compound  symmetry  theory  result
ordered WAl<sub>0.5</sub>In<sub>0.5</sub>O<sub>4</sub>  #15  CHGNet 0.3.0 (machine-learned potential)  VRH shear modulus G 57.92 GPa; Hill Young's modulus E<sub>H</sub> 155.7 GPa; maximum zone-centre vibrational frequency of the computational cell 680.9 1/cm; mixing enthalpy with respect to I41/a WAlO<sub>4</sub> and I41/a WInO<sub>4</sub> 14.12 meV atom⁻¹; VRH Poisson's ratio 0.344; longitudinal acoustic velocity (polycrystalline average) 5.684 km/s
Mn<sub>2</sub>CoFe<sub>3</sub>  #164  MEAM (force field)  VRH shear modulus G 71.76 GPa; Hill Young's modulus E<sub>H</sub> 189.2 GPa; maximum zone-centre vibrational frequency of the computational cell 280.2 1/cm; mixing enthalpy with respect to Pm-3m CoFe and Pm-3m MnFe -16.73 meV atom⁻¹; VRH Poisson's ratio 0.318; longitudinal acoustic velocity (polycrystalline average) 5.843 km/s
NiPt<sub>3</sub>Pd<sub>8</sub>Tl<sub>4</sub>  #139  MACE-MPA-0 (machine-learned potential)  VRH shear modulus G 38.77 GPa; Hill Young's modulus E<sub>H</sub> 105.7 GPa; maximum zone-centre vibrational frequency of the computational cell 158.7 1/cm; mixing enthalpy with respect to P4/mmm PtPd<sub>2</sub>Tl and P4/mmm NiPd<sub>2</sub>Tl 2.904 meV atom⁻¹; VRH Poisson's ratio 0.363; longitudinal acoustic velocity (polycrystalline average) 3.586 km/s
MgGaAlSe2STe  P1  r²SCAN  VRH shear modulus G 20.64 GPa; Hill Young's modulus E<sub>H</sub> 52.47 GPa; mixing enthalpy with respect to P1 MgGaAlSe<sub>3</sub>Te and P1 MgGaAlS<sub>3</sub>Te 2.089 meV atom⁻¹; VRH Poisson's ratio 0.271; longitudinal acoustic velocity (polycrystalline average) 4.083 km/s; transverse wave speed c<sub>T</sub> in a polycrystalline solid 2.289 km/s
YAgS<sub>2</sub>  #156  HSE  VRH shear modulus G 20.00 GPa; Hill Young's modulus E<sub>H</sub> 54.21 GPa; C<sub>11</sub> 108.7 GPa; C<sub>12</sub> 42.38 GPa; C<sub>13</sub> 42.14 GPa; C<sub>33</sub> 91.94 GPa
Mg<sub>2</sub>Zn<sub>3</sub>S<sub>4</sub>O  #5  HSE  VRH shear modulus G 30.63 GPa; Hill Young's modulus E<sub>H</sub> 81.21 GPa; mixing enthalpy with respect to C2 Mg<sub>2</sub>Zn<sub>3</sub>O<sub>5</sub> and C2 Mg<sub>2</sub>Zn<sub>3</sub>S<sub>5</sub> 24.27 meV atom⁻¹; VRH Poisson's ratio 0.326; longitudinal acoustic velocity (polycrystalline average) 5.859 km/s; transverse wave speed c<sub>T</sub> in a polycrystalline solid 2.980 km/s
TaNb3P4  Cm  GGA-PBEsol  VRH shear modulus G 115.9 GPa; Hill Young's modulus E<sub>H</sub> 293.1 GPa; VRH Poisson's ratio 0.264
Ba3SrCu2Si4O14  Cm  MACE-MPA-0 (machine-learned potential)  VRH shear modulus G 37.24 GPa; Hill Young's modulus E<sub>H</sub> 96.76 GPa; maximum zone-centre vibrational frequency of the computational cell 931.3 1/cm; mixing enthalpy with respect to P-421m Ba<sub>2</sub>CuSi<sub>2</sub>O<sub>7</sub> and P-421m Sr<sub>2</sub>CuSi<sub>2</sub>O<sub>7</sub> -0.857 meV atom⁻¹; VRH Poisson's ratio 0.299; longitudinal acoustic velocity (polycrystalline average) 5.491 km/s
Pd<sub>4</sub>Fe<sub>7</sub>PtCo<sub>4</sub>Ni<sub>4</sub>  #107  PET-OMat-S (machine-learned potential)  VRH shear modulus G 44.68 GPa; Hill Young's modulus E<sub>H</sub> 123.1 GPa; maximum zone-centre vibrational frequency of the computational cell 292.1 1/cm; mixing enthalpy with respect to P4mm PdFe<sub>2</sub>CoNi and P4mm PdPt<sub>2</sub>CoNi -15.91 meV atom⁻¹; VRH Poisson's ratio 0.378; longitudinal acoustic velocity (polycrystalline average) 4.802 km/s
Hf<sub>4</sub>NiGe  #97  PET-OMat-S (machine-learned potential)  VRH shear modulus G 36.21 GPa; Hill Young's modulus E<sub>H</sub> 98.54 GPa; C<sub>11</sub> 168.9 GPa; C<sub>12</sub> 107.1 GPa; C<sub>13</sub> 96.81 GPa; C<sub>33</sub> 134.4 GPa
Hf2TiN2  C2/m  PET-MAD-S 1.6 (machine-learned potential)  VRH shear modulus G 121.9 GPa; Hill Young's modulus E<sub>H</sub> 302.2 GPa; maximum zone-centre vibrational frequency of the computational cell 604.4 1/cm; VRH Poisson's ratio 0.239; longitudinal acoustic velocity (polycrystalline average) 5.678 km/s; transverse wave speed c<sub>T</sub> in a polycrystalline solid 3.324 km/s
PdCuIn4  I422  GGA-PBEsol  VRH shear modulus G 22.34 GPa; Hill Young's modulus E<sub>H</sub> 61.80 GPa; C<sub>11</sub> 125.0 GPa; C<sub>12</sub> 70.73 GPa; C<sub>13</sub> 73.88 GPa; C<sub>33</sub> 106.8 GPa
Co<sub>3</sub>AuSn<sub>2</sub>  #164  MACE-MPA-0 (machine-learned potential)  VRH shear modulus G 45.42 GPa; Hill Young's modulus E<sub>H</sub> 123.6 GPa; C<sub>11</sub> 237.6 GPa; C<sub>12</sub> 126.2 GPa; C<sub>13</sub> 93.77 GPa; C<sub>33</sub> 235.6 GPa
Mo2InGaO8  C2  MACE-MPA-0 (machine-learned potential)  VRH shear modulus G 53.89 GPa; Hill Young's modulus E<sub>H</sub> 134.3 GPa; maximum zone-centre vibrational frequency of the computational cell 797.2 1/cm; VRH Poisson's ratio 0.246; longitudinal acoustic velocity (polycrystalline average) 5.218 km/s; transverse wave speed c<sub>T</sub> in a polycrystalline solid 3.029 km/s
Cs<sub>2</sub>CaZn<sub>2</sub>Se<sub>2</sub>S<sub>2</sub>  #12  GGA-PBEsol  VRH shear modulus G 18.23 GPa; Hill Young's modulus E<sub>H</sub> 45.00 GPa; maximum zone-centre vibrational frequency of the computational cell 261.4 1/cm; mixing enthalpy with respect to C2/m Cs<sub>2</sub>CaZn<sub>2</sub>S<sub>4</sub> and C2/m Cs<sub>2</sub>CaZn<sub>2</sub>Se<sub>4</sub> 12.14 meV atom⁻¹; VRH Poisson's ratio 0.234; longitudinal acoustic velocity (polycrystalline average) 3.419 km/s
perovskite ZnGeO<sub>3</sub>  #62  rigid-ion Morse (force field)  VRH shear modulus G 121.9 GPa; Hill Young's modulus E<sub>H</sub> 307.2 GPa; VRH Poisson's ratio 0.261; longitudinal acoustic velocity (polycrystalline average) 7.518 km/s; transverse wave speed c<sub>T</sub> in a polycrystalline solid 4.278 km/s; Debye temperature Θ<sub>D</sub> from the average sound velocity 673.8 K
NaZnHgGaO<sub>4</sub>  #82  MACE-MPA-0+D3(BJ) (machine-learned potential)  VRH shear modulus G 27.06 GPa; Hill Young's modulus E<sub>H</sub> 73.88 GPa; maximum zone-centre vibrational frequency of the computational cell 594.8 1/cm; mixing enthalpy with respect to I-42m NaHg<sub>2</sub>GaO<sub>4</sub> and I-42m NaZn<sub>2</sub>GaO<sub>4</sub> -9.724 meV atom⁻¹; VRH Poisson's ratio 0.365; longitudinal acoustic velocity (polycrystalline average) 4.500 km/s
RbLuO<sub>2</sub>  #194  MACE-MPA-0 (machine-learned potential)  VRH shear modulus G 50.73 GPa; Hill Young's modulus E<sub>H</sub> 126.5 GPa; C<sub>11</sub> 182.8 GPa; C<sub>12</sub> 54.77 GPa; C<sub>13</sub> 28.79 GPa; C<sub>33</sub> 164.2 GPa
CdAlAsSe  #160  GGA-PBEsol  VRH shear modulus G 26.11 GPa; Hill Young's modulus E<sub>H</sub> 68.62 GPa; C<sub>11</sub> 99.05 GPa; C<sub>12</sub> 41.60 GPa; C<sub>13</sub> 39.14 GPa; C<sub>33</sub> 117.1 GPa
Sn3S4Se2  C2/m  DFT-LDA  VRH shear modulus G 23.75 GPa; Hill Young's modulus E<sub>H</sub> 59.37 GPa; VRH Poisson's ratio 0.250
K<sub>3</sub>Rb<sub>2</sub>AuO<sub>2</sub>Te  #115  MACE-MPA-0 (machine-learned potential)  VRH shear modulus G 11.87 GPa; Hill Young's modulus E<sub>H</sub> 30.53 GPa; maximum zone-centre vibrational frequency of the computational cell 537.2 1/cm; mixing enthalpy with respect to P4/mmm K<sub>5</sub>AuO<sub>2</sub>Te and P4/mmm Rb<sub>5</sub>AuO<sub>2</sub>Te 7.278 meV atom⁻¹; VRH Poisson's ratio 0.285; longitudinal acoustic velocity (polycrystalline average) 3.276 km/s
B<sub>5</sub>P<sub>2</sub>AsSb<sub>2</sub>  #5  PET-MAD-S 1.6 (machine-learned potential)  VRH shear modulus G 117.5 GPa; Hill Young's modulus E<sub>H</sub> 273.3 GPa; VRH Poisson's ratio 0.163; hardness (Vickers, empirical estimate) 17.75 GPa; longitudinal acoustic velocity (polycrystalline average) 7.613 km/s; transverse wave speed c<sub>T</sub> in a polycrystalline solid 4.833 km/s
ordered Ga<sub>0.2</sub>Al<sub>0.8</sub>P<sub>0.4</sub>Sb<sub>0.6</sub>  #8  SevenNet-l3i5 (machine-learned potential)  VRH shear modulus G 26.52 GPa; Hill Young's modulus E<sub>H</sub> 68.95 GPa; VRH Poisson's ratio 0.300; hardness (Vickers, empirical estimate) 4.004 GPa; longitudinal acoustic velocity (polycrystalline average) 4.895 km/s; transverse wave speed c<sub>T</sub> in a polycrystalline solid 2.616 km/s
Mg<sub>3</sub>Y<sub>3</sub>Hg<sub>3</sub>TlIn<sub>2</sub>  #44  PET-MAD-S 1.6 (machine-learned potential)  VRH shear modulus G 14.19 GPa; Hill Young's modulus E<sub>H</sub> 39.20 GPa; maximum zone-centre vibrational frequency of the computational cell 196.1 1/cm; mixing enthalpy with respect to F-43m MgYHgTl and F-43m MgYHgIn -0.876 meV atom⁻¹; VRH Poisson's ratio 0.382; longitudinal acoustic velocity (polycrystalline average) 3.035 km/s